According to r2SCAN+rVV10 with PBEsol's Born charges and ε∞, anatase-type TiO$_{2}$ ((100) film at -1% biaxial strain, space group Imma, the ideal anatase cell's axes, single domain at 0 K and fixed strain) (remark: this method missed its lab check) has a mean static dielectric constant ε$_{0}$ of 46.5, a static k value in the film thickness direction of 64.5, a static dielectric constant along a of 64.5, a zero-frequency dielectric constant for E ∥ b of 48.4 and a static permittivity parallel to the c axis of 26.5.

According to r2SCAN+rVV10, a surface O atom (bonded to Si, and to Hf of the adsorbate; 0.2 Å below the adsorbate-free surface's top heavy atom) beside reacted HfI4 (inserted into a surface Si-O bond) on dehydrated a-SiO$_{2}$ (strained, exposed Si sites, 1.4 free OH nm⁻²) (adsorbate coverage of 0.69 per nm²) (remark: one small patch, and a learned potential made the glass; the surface is metastable, as it has a lower form; other products may be lower) has an internuclear distance of the oxygen-silicon bond of 1.63 angstrom and a r(O_surf–Hf_ads) of 1.94 angstrom.

At the harmonic transition-state theory on RPBE//rev-vdW-DF2 level, the reaction MoO2(NH)Cl* → MoO2(HCl)N* on Mo/N-terminated β-Mo2N(001) (remark: the program warned about an electronic state) shows a 200 °C forward rate constant, log10(k/s⁻¹) of -6.3, a 300 °C forward rate constant, log10(k/s⁻¹) of -2.7 and a 400 °C forward rate constant, log10(k/s⁻¹) of -0.2.

According to ωB97M-V//ωB97X-D3(BJ), gaseous Co(NH2)⁻ (quartet, anion of: amidocobalt) (remark: the doublet is spin-contaminated, so the true gap may differ much) has a doublet-state electronic energy with respect to the quartet state of 0.49 eV.